First-principles data

Compound & Symmetry & Case & Theory & Remark & Result \\
\hline
TiSi2 & Cmcm & interstitial Zn & r2SCAN & - & Zn Bader charge -0.75 e; Zn magnetic moment 0 Bohr magnetons; trace of the relaxation volume tensor 20.4 Å³; shortest Zn-Si interatomic distance 2.19 angstrom; shortest Zn-Ti interatomic distance 2.76 angstrom \\
one Cl atom replacing one O atom in amorphous In-Zn oxide (In:Zn atomic ratio 1:3) & - & mean over sites, Fermi level at the conduction band minimum, against ½Cl2 and ½O2 & r2SCAN & a learned potential made the glass; not checked against measurements; some sites trap no further electrons & defect formation energy E^f[X^q] for q = +1 1.04 eV \\
near-interface Al_Ga in an a-Al2O3/a-InGaZnO4 stack & - & 0.3 Å into the amorphous InGaZnO4 from interface 2, at a site bonded to 5 O & r2SCAN & one site in one model; a metastable level in HSE06; the glass itself may hold the carrier; involves a charge at which the stack's own anions bond to each other; not converged with the cell's size; the same calculation in HSE06 missed its lab check & E(+2/+1) − E_V, with E_V of amorphous InGaZnO4 0.40 eV \\
hydroxylated monoclinic HfO2(-111) surface (2.3 terminal OH/nm², 2.3 bridging OH/nm²) & - & C atom (in C8H20N2OTa; bonded to 2 H, N and C; one of 2 alike) of the adsorbed product of the step O-Ta(NtBu)(NEt2)2* + H2O → O-Ta(NtBu)(NEt2)(OH)* + HNEt2 (earlier: Ta(NtBu)(NEt2)3 binds at O-H and loses NEt2 as HNEt2), coverage 0.76 per nm² & PBEsol ΔSCF on r²SCAN+rVV10 geometries & not checked against measurements; the product may have lower forms & core-level C 1s binding-energy shift (relative to C bonded to 2 H, N and C in gaseous Ta(NtBu)(NEt2)3, a mean over 6 such atoms) 0.15 eV \\
the reaction Rh(EtCp)(chd)* → Rh(EtCp)* + chd* on Rh(211) precovered with 1.1 (EtCp) per nm² & - & 1.78 nm² cell, chd: 1,3-cyclohexadiene & harmonic transition-state theory on RPBE//rev-vdW-DF2 & DFT didn't follow the whole path; may be too fast, as any rise to the separated fragments isn't counted & log10 of the reactive uptake coefficient at 300 °C, excluding site blocking by the layer -6.8 \\
Ge(110) whose top-layer Ge atoms each carry one H & - & etch step (*Ge)(*GeH)2GeBr + Br2(g) → (*GeH)2GeBr2 + *GeBr (Br2 breaking the Ge-Ge back bond), 1.36 nm² cell & r²SCAN+rVV10 & - & length of the new Ge-Br bond in the product (shorter of two) 2.36 Å; length of the new Ge-Br bond in the product (longer of two) 2.37 Å \\
wurtzite ZnO & P63mc & Zn-site Ba, neutral, 1e20 defects/cm³ & PBEsol (partly with r²SCAN force constants) + T-matrix and Boltzmann transport & the same calculation in r2SCAN missed its lab check; the longest shear waves are probably too slow & average phonon-defect scattering rate at 0.5 THz 0.15 ns⁻¹; average phonon-defect scattering rate at 1 THz 5.6 ns⁻¹ \\
hydroxylated bixbyite In2O3(111) with 3.4 bridging OH nm⁻² & - & reaction O-H* + ZrCl4 → O-ZrCl3* + HCl (first ligand exchange), 1.78 nm² cell & RPBE//r²SCAN+rVV10 & not checked against measurements; includes a rearrangement of the surface & energy of adsorption of the unreacted species (exothermic taken as negative) -0.64 eV \\
monoclinic (P21/c) ZrO2 with La on 3.12% of cation sites and H on 1.56% of anion sites & - & stress-free, one quasi-random Zr31LaO63H cell & r²SCAN+rVV10 & - & ECN of H 2.9; d_mean(H), bond length 2.091 angstrom \\
CH3CH2OH* → CH2CH2OH* + H* on Ir(111) with 2.5 nm⁻² of preadsorbed N,N'-dimethylacetamidinate & - & 1.61 nm² cell, Me-amd: N,N'-dimethylacetamidinate & harmonic transition-state theory on optB88-vdW//rev-vdW-DF2 & the same calculation in rev-vdW-DF2 missed its lab check on clean surfaces' barriers; any barrier to entering the layer is left out & log10 of the reactive uptake coefficient at 300 °C, excluding site blocking by the layer -5.7 \\
θ-Al2O3 & C2/m & interstitial H, net spin 0 μB at charge +1 and 1 μB at charge 0 & DD-r²SCAN & one charge is never the lowest (negative U) & (1+/0) donor level above the valence band 6.56 eV; (1+/0) donor level below the conduction band 2.09 eV \\
amorphous Ga-Zn oxide (Ga:Zn = 1:5) & - & Zn atom (neighbours O at 1.92, 1.96 and 2.02 Å; nearest metal Zn at 2.76 Å; 4.76 Å from the defect) with the most spin in its sphere at an O vacancy holding one H (charge 0; as H on metal; the missing O was bonded to 4 Zn; nearest metals Zn at 1.8 Å, Zn at 1.9 Å, Zn at 2.1 Å, Zn at 2.4 Å and Zn at 3.6 Å) & HSE06 on r²SCAN geometries & a learned potential made the glass; this form is never the stable one in HSE06 & s-projected atomic spin population (PAW sphere) 0.095 electrons; p component of the local spin magnetization in the PAW sphere 0.069 electrons; l = 2 spin population in the atom's PAW augmentation sphere -0.001 electrons \\
a-InGaZnO4 (low density, 5.53 g/cc) & - & In atom (bonded to 5 O; 3.28 Å from the defect) at an O vacancy holding two H (charge 0; as two H on metals; the missing O was bonded to 3 In and 1 Ga; nearest metals Ga at 1.9 Å, In at 2.3 Å, In at 2.4 Å, In at 2.8 Å and Zn at 3.3 Å) & LAK on r²SCAN geometries & such values missed their lab check, which had only other elements; a learned potential made the glass; includes a lasting rearrangement of the glass & ¹¹⁵In C_Q 167 MHz \\
bulk crystalline CrF3 & R-3c & etch reaction CrF3(s) + 2 HCl(g) → CrFCl2(g) + 2 HF(g) & RPBE//r²SCAN+rVV10 & only r2SCAN+rVV10 has a lab check's verdict & net reaction energy per atom removed 1.40 eV \\
Ag & Fm-3m & in tension along [111], other stresses relaxed & r2SCAN & past the first instability in r2SCAN & volume change at 22.5% tensile strain 14.3 %; volume change at 23.8% tensile strain 15.3 %; volume change at 25% tensile strain 16.2 % \\
Ge–H bond cleavage in GeH3-H by NH2O⁻ in aqueous solution & - & 3 further explicit waters, etchant at 1 mol/L, direct path with no adduct & ωB97M-V/SMD//B3LYP-D4 & this method missed its lab check; no saddle was found, so a constrained structure stands in for it & Gibbs free energy of the first transition state (Ge-O bond formation and Ge-H bond cleavage) relative to the separated reactants at 25 °C 116.3 kJ mol⁻¹ \\
substrate-free HfO2 film 6 cation layers thick, cut parallel to the (001) plane of the antipolar Pbca crystal & - & indexed on a 10.0 × 5.2 × 5.0 Å cell, bare, doped with 1 Si for Hf per 52 Å² cell, dopants in the outermost cation layer & r²SCAN on r²SCAN+rVV10 geometries & not checked against measurements & E_sol (α-cristobalite in, m-HfO2 out) -0.197 eV per Si; vacuum-level offset of the doped film minus that of the undoped film (dopant-side face relative to the opposite face) -1.34 eV \\
amorphous Ga-Zn oxide (Ga:Zn = 1:1) & - & Ga atom (bonded to 4 O at 1.86 to 1.91 Å), defect-free, quenched sample 3 & r2SCAN & such values missed their lab check; a learned potential made the glass; the sign means little, as η is near 1 & ⁷¹Ga quadrupolar coupling constant C_Q -20.2 MHz; η_Q 0.97 \\
single In impurity on a subsurface Ni site 1.7 Å deep in ferromagnetic Ni(100) & - & - & RPBE on rescaled rev-vdW-DF2 geometries & the same calculation in rev-vdW-DF2 missed its lab check on pure metals & substitution energy of In for Ni (In referenced to gas-phase InH3 minus 3/2 H2, Ni to ferromagnetic bulk Ni) -1.30 eV; energy of segregation from the corresponding site 5.2 Å deep to this site (negative if favorable) 0.10 eV \\
(CH3)2NNH2* → CH3N(CH2)NH2* + H* on Ru(0001) precovered with 0.6 cymene nm⁻² & - & 1.59 nm² cell, cymene: p-cymene & r²SCAN+rVV10//rev-vdW-DF2 & the same calculation in rev-vdW-DF2 missed its lab check on clean surfaces' barriers; the clean surface's cell may differ in width & transition-state destabilisation relative to the clean surface, both energies referenced to the gas (positive = less stable) 0.40 eV \\
(0001)-cut slab of B4 (wurtzite, P63mc) AlN with 7 cationic layers and vacuum on both sides & - & 2×2 cell, with 3 × (OH⁻ added on the positive face and H⁺ added on the negative face), doped with 1 In for Al per 33 Å² cell, dopants in the outermost cation layer at the polarization's negative face & r²SCAN on r²SCAN+rVV10 geometries & the same calculation in r2SCAN+rVV10 missed its lab check & In segregation energy from the middle of the slab, negative values favourable -0.064 eV per In \\
W(110) (clean surface) & - & C atom (in C4O4W; bonded to O and W, and to 2 W of the surface) of the adsorbed product of the step W(CO)5* → W(CO)4* + CO* (earlier: W(CO)6 dissociates at its bond to CO), coverage 0.88 per nm² & r²SCAN ΔSCF on r²SCAN+rVV10 geometries & its lab check passed, but had no case like this; the product may have lower forms & C 1s core-level binding energy (CLBE, Fermi-level reference, aligned to one measured peak) 284.42 eV \\
a-InGaZnO (In:Ga:Zn = 1:1:2) & - & O atom (neighbours Ga at 1.79 Å (which has 4 O), Ga at 1.80 Å (4 O)), defect-free, quenched sample 7, 1 eV broadening, energy scale calibrated to ZnO's measured peak & r²SCAN with half a core hole & not checked against measurements; a learned potential made the glass & cross section at the 1st of 2 maxima in the O K-edge NEXAFS spectrum 1.11 Mb; σ_abs at O K-edge peak 2 of 2 0.77 Mb \\
mixed adlayer of H2S, SH and H on sphalerite-structure ZnS(110), formed by adsorbing one molecule per top-layer Zn and dissociating a third of the molecules & - & band of the S-H stretch of weakly hydrogen-bonded SH2 bonded to Zn (the lower in wavenumber of 2 such; one mode per cell) at the reacting site before the step S-H* + MoO2Cl2 → S-MoO2Cl* + HCl, 1.2 nm² cell & r²SCAN+rVV10 & - & average length of the bonds undergoing the stretching vibration 1.368 angstrom; Cartesian interatomic force constant along the bond 20.2 eV/Å²; hydrogen-to-sulfur distance in the hydrogen bond 2.44 angstrom \\
GeS2 with an amorphous structure & - & reaction S-S + H2 → S-H + H-S of one molecule with one S-S bond, at one 2.05 Å bond picked for a low transition state and as typical, with the attacked S bonded to 1 S and 1 Ge, and the leaving S to 1 S and 1 Ge at an angle of 100° to the bond & PBE0-D3(BJ) on r²SCAN+rVV10 geometries & a learned potential made the glass & computed band gap E_g at Γ of the pristine host (no molecule present) 3.29 eV; computed band gap E_g of the simulation cell (Γ point, pre-reactive complex) 3.22 eV; computed E_g(Γ) at the transition state 3.06 eV; computed zone-centre energy gap of the cell at the product geometry 3.34 eV \\
entrance-channel complex of the gas-phase AlF3 + CH3SH → Al(CH3S)F2 + HF protolysis & - & singlet & ωB97X-D3(BJ) & - & r(H–F) for the bond made in the reaction 3.05 angstrom; H-F MBO (bond formed on reaction) 0.00 \\
EtSH/InAs(110) (clean surface) & - & coverage 0.64 per nm², intact & HSE06-D3//r²SCAN+rVV10 & the same calculation in r2SCAN+rVV10 missed its lab check & adsorption energy E_ads (negative = exothermic) -1.09 eV \\
rutile SnO2 & P42/mnm & complex formed by Sn-site Zn and Sn-site Ta, in its lowest form at each charge & DD-r²SCAN & not checked against measurements & lowest eigenvalue of the elastic dipole tensor in charge state -1, with the Fermi level at the VBM (positive for lattice expansion) -2.6 eV; intermediate principal value of the elastic dipole tensor (positive = expansive) for charge state -1, Fermi level at the VBM -1.4 eV; largest elastic dipole eigenvalue at charge -1, Fermi energy at the valence-band maximum (positive if the lattice expands) 2.2 eV \\
H-covered Ge(001)-2×1 & - & reaction CH3(g) + H* → CH4(g) (abstraction by a radical) at a surface Sn atom next to Ge, 2.56 nm² cell & HSE06-D3(BJ)//r²SCAN+rVV10 & r2SCAN+rVV10 missed its lab check on barriers; no saddle was found; the barrier from the intact adsorbed state is unknown & max(E_j − E_i) over all states i and later states j of the reaction path, including the desorbed state 0.18 eV \\
amorphous ternary oxide containing indium and zinc in a mole ratio of 1 to 2 & - & mean spectrum of 8 random O atoms, defect-free, quenched sample 2, 1 eV broadening, energy scale calibrated to ZnO's measured peak & r²SCAN with a full core hole & such values missed their lab check; a learned potential made the glass & oxygen K-edge photoabsorption onset (defined by σ reaching 0.25 Mb) 531.79 eV; normalized first moment of the O K-edge XAS spectrum over 528–548 eV 538.42 eV; O K-edge XANES peak energy (peak 1 of 2) 533.7 eV; energy position of oxygen K-edge XANES peak 2 of 2 537.4 eV \\
InGaZnO4:Hf (R3m) at a doping concentration of 4.9×10²⁰ cm⁻³ (4% of Zn replaced) & - & crystal with Ga and Zn in separate layers, periodic array of neutral dopants, at the undoped r2SCAN lattice, no spin-orbit coupling & TASK on r²SCAN geometries & not checked against measurements & rms electron–defect scattering matrix element of the dopant multiplied by supercell volume Ω, for q = 0.50 Å⁻¹ at 0.80 eV from the conduction band edge 77 eV Å³ \\
rhombohedral LaAlO3 & R-3c & interstitial Ta, with the pure elements as reservoirs & r²SCAN with HSE06 band edges & a lower state may be missing; the guest may have taken a host atom's site; an unsure finite-size correction; not checked against measurements & formation energy (E_F = E_g/2) 5.32 eV; equilibrium charge state for a mid-gap Fermi level 5 e \\